{"compound": "amorphous SiO2 with 4.1 OH/nm²", "system": "gain peak (mostly the antisymmetric deformation of CH3 bonded to C) in the infrared difference spectrum (after less before, reacting groups only, field normal to the surface, 20 cm-1 line width) of the step O-H* + Si(nPr)Cl3 → O-Si(nPr)Cl2* + HCl, 1.5 nm² surface cell", "method": "r²SCAN+rVV10", "remark": "not checked against measurements; one small patch, and a learned potential made the glass; the product may have lower forms", "IR intensity gained per cell (single-line equivalent at equal height) [km/mol]": 6.3}
{"compound": "non-crystalline In–Ga–Zn oxide with [In]:[Ga]:[Zn] = 5:1:6", "system": "Ga atom (neighbours O at 1.80, 1.82 and 1.86 Å; nearest metal Zn at 2.91 Å; 1.6 Å from the defect) with the most spin in its sphere at an O vacancy (charge +1; the missing O was bonded to 1 In, 1 Ga and 2 Zn; nearest metals Ga at 1.6 Å, In at 2.1 Å, Zn at 2.2 Å, Zn at 2.9 Å and Zn at 2.9 Å)", "method": "r²SCAN", "remark": "a learned potential made the glass; it may ionize in a larger cell; this form is never the stable one in HSE06", "spin-up minus spin-down s-electron count in the atomic PAW sphere [electrons]": 0.039, "l = 1 projected spin population in the atom's PAW augmentation sphere [electrons]": 0.068, "d contribution to the atomic spin moment inside the PAW sphere [electrons]": 0.014}
{"compound": "gaseous GaCl3(NCMe)⁻", "system": "doublet, in loosely held pieces, anion of: (acetonitrile)trichlorogallium", "method": "ωB97X-D3(BJ)", "Ga partial atomic charge (Hirshfeld) [e]": 0.17, "Hirshfeld charge per Cl atom [e]": -0.35, "Hirshfeld N_α − N_β for the Ga atom": 0.69, "Hirshfeld spin population on each Cl atom": 0.10}
{"compound": "Al7BN8", "space_group": "Cm", "system": "Si on Al's site, an ordered alloy, on the 4b site with 4 N neighbours at a mean 1.88 Å", "method": "HSE06", "remark": "this charge state isn't settled", "closest silicon–nitrogen distance, charge state +1 [Å]": 1.70, "Si dopant offset from the lattice site at q = +1 [Å]": 0.12, "closest silicon–nitrogen distance, charge state -1 [Å]": 1.74, "Si dopant offset from the lattice site at q = -1 [Å]": 0.04}
{"compound": "thermal atomic layer deposition of NiSi2 from Ni(CO)4 followed by Si2H6 on the Si-terminated NiSi2(111) surface", "system": "doses: 10 Pa for 2 s then 100 Pa for 10 s, with 5 s purges", "method": "a mean-field microkinetic model on rev-vdW-DF2 (worse than guessing on published processes)", "remark": "this model missed its lab check; growth from the precursor alone may be false; the model has no sink for the precursor's carbon, so any that stays limits growth; unlimited, CVD-like growth from an endless supply of gas", "net Ni loading per cycle at T = 300 °C [atoms/nm²]": 1.5, "net Si loading per cycle at T = 300 °C [atoms/nm²]": 2.9, "net Ni loading per cycle at T = 400 °C [atoms/nm²]": 2.2, "net Si loading per cycle at T = 400 °C [atoms/nm²]": 4.5}
{"compound": "Si(100)-(2×1), with one NH2 and one H on each dimer, and every NH2 on the same side of the row", "system": "band of the antisymmetric C-H stretch of CH3 bonded to Si (6 modes per cell) at the reacting site after the step N-H* + SiMe3(NMe2) → N-SiMe3* + HNMe2, 1.2 nm² cell", "method": "r²SCAN+rVV10", "remark": "the product may have lower forms", "bond length averaged over the stretching bonds [Å]": 1.094, "Cartesian harmonic force constant k coupling the two atoms along their bond [eV/Å²]": 30.0}
{"compound": "baddeleyite-type HfO2", "system": "interstitial B (B_{i}), charge 0, spin 1/2, about C1 symmetry, nucleus: O with 1 B at 1.50 Å and 3 Hf at 2.11 to 2.35 Å, 1.5 Å from the atom with the most spin", "method": "HSE06", "remark": "this charge is never the stable one; the sign means little, as η is near 1", "e²qQ/h for ¹⁷O [MHz]": -3.58, "EFG asymmetry parameter η": 0.92}
{"compound": "amorphous Al2O3 with 7.2 OH/nm²", "system": "reaction O-H* + SiMe2(nOct)(NMe2) → O-SiMe2(nOct)* + HNMe2 (SiMe2(nOct)(NMe2) = (dimethylamino)dimethyl(octyl)silane), 10 Pa gas pressure, 2.22 nm² cell", "method": "transition-state theory on r²SCAN+rVV10", "remark": "this method missed its lab check on sticking probabilities; a lower path may exist; crowded by its periodic images; one patch of a glass that a learned potential made; the slab has a lower form", "lg(r_net / s⁻¹) per site, competing pathways excluded, T = 150 °C": -1.1, "lg(r_net / s⁻¹) per site, competing pathways excluded, T = 250 °C": -1.3, "lg(r_net / s⁻¹) per site, competing pathways excluded, T = 350 °C": -2.0, "lg(r_net / s⁻¹) per site, competing pathways excluded, T = 450 °C": -2.5}
{"compound": "the aqueous cleavage of the Si-O bond of SiF3-OB(OH)2 (a cluster model of borosilicate glass) by acid hydrolysis with H3O⁺", "system": "3 further explicit waters, etchant at 1 mol/L, associative path", "method": "r²SCAN-D4/SMD//B3LYP-D4", "remark": "this method missed its lab check; a lower path may exist; probably too high, as the hydronium must stay beside the bond", "ΔG‡(25 °C, largest rise from reactants or any earlier minimum) [kJ/mol]": 64.6, "log10 of the Eyring rate constant per bond (s⁻¹) at 25 °C and 1 M etchant": 1.5}
{"compound": "amorphous Si3N4 film surface with NH2 and NH site densities of 4.3 and 4.3 nm⁻², respectively", "system": "reaction N-H* + HfCp(NMe2)3 → N-Hf(C5H5)(NMe2)2* + HNMe2 (HfCp(NMe2)3 = (cyclopentadienyl)tris(dimethylamido)hafnium) at a full inhibitor layer of pivalic acid (bound by tBuCOOH + NH2* → C5H9O2* + NH3; 3.4 per nm²), 10 Pa gas pressure, 1.16 nm² cell", "method": "transition-state theory on r²SCAN+rVV10", "remark": "not checked against measurements; from a constrained structure, not a true saddle; its edge-sharing tetrahedra may be unusually reactive; one patch of a glass that a learned potential made; the slab has a lower form; with estimated vibrations", "log10 of the pre-exponential factor for the reaction from the adsorbed state in s⁻¹ at 250 °C": 11.0, "log10(k/s⁻¹) from the adsorbed state at 250 °C": -86.7}
{"compound": "gas-phase reaction CH3NH2 → CH2NH + H2", "method": "CCSD(T)//PBE0-D3(BJ)", "remark": "not checked against measurements", "ΔH_r(T = 298 K) [kJ/mol]": 109.0}
{"compound": "(B_Al + Sc_Al) pair at the 180° (10-10) DW in wz-AlN", "system": "zigzag-type inversion domain wall (IDB*), charge 0, defect occupying (0.333, 0.667, 0) and (-0.667, -0.333, 0) of the non-polar reference cell, one per 93 Å² of wall", "method": "r²SCAN on r²SCAN+rVV10 geometries", "remark": "not checked against measurements", "binding energy of the defect to the domain wall, positive for attraction [eV]": 0.196, "abs(ΔE) between the two domains [eV]": 0.000}
{"compound": "clean Al(111) surface", "system": "surface Al atom (bonded to 6 Al, and to Cl of the adsorbate; 0.4 Å above the adsorbate-free surface's top heavy atom) beside reacted HCl (split into Cl (on Al) and H (on Al)), at a coverage of 0.91/nm²", "method": "r²SCAN ΔSCF on r²SCAN+rVV10 geometries", "remark": "its lab check passed, but had no case like this; other products may be lower", "Al 2p3/2 core-level binding energy relative to E_F (calibrated against one experimental peak) [eV]": 73.00, "Al 2p3/2 relative binding energy (substrate line set to zero) [eV]": 0.35, "Al 2p3/2 core-level shift excluding final-state screening, relative to the same line of the substrate [eV]": 0.28, "final-state relaxation term in BE(Al 2p3/2) − BE(substrate Al 2p3/2) [eV]": 0.07}
{"compound": "the reaction CCHCHCHC* + O* → CCHCCHC* + OH* on Ru(0001)", "method": "harmonic transition-state theory on r²SCAN+rVV10//rev-vdW-DF2", "remark": "the same calculation in rev-vdW-DF2 missed its lab check on barriers; the barrier may be too low, as DFT didn't follow the whole path", "log10 of the site-normalized forward rate constant in s⁻¹ at unit coverages, 200 °C": -13.7, "log10 of the site-normalized forward rate constant in s⁻¹ at unit coverages, 300 °C": -9.0, "log10 of the site-normalized forward rate constant in s⁻¹ at unit coverages, 400 °C": -5.7, "300 °C reverse rate constant per site at unit coverages, log10(k/s⁻¹)": 1.9}
{"compound": "first activated complex in the rupture of the Si–N bond of SiF3–NHSiH3 (a cluster mimicking silicon nitride) by OH⁻ in aqueous medium", "system": "3 further explicit waters, etchant at 1 mol/L, associative path; at this point: Si-O forms and H transfer", "method": "ωB97M-V/SMD//B3LYP-D4", "Wiberg bond order between the central Si and the leaving N": 0.88, "net atomic charge of the silicon centre from intrinsic atomic orbitals [e]": 2.04, "IAO charge on the leaving N [e]": -1.24, "Si-O WBO (bond being formed)": 0.07}
{"compound": "isolated system of one neutral strontium atom and one neutral barium atom", "system": "lowest state found, φ defined by V(r) = (Z_1Z_2e²/4πε_0r)φ(r)", "method": "scalar-relativistic r²SCAN", "remark": "not checked against measurements", "screening function of the repulsive pair potential at 0.8 Å": 0.0163, "screening function of the repulsive pair potential at 0.9 Å": 0.0119, "screening function of the repulsive pair potential at 1 Å": 0.00893, "screening function of the repulsive pair potential at 1.1 Å": 0.00683, "screening function of the repulsive pair potential at 1.2 Å": 0.00524, "screening function of the repulsive pair potential at 1.3 Å": 0.00404}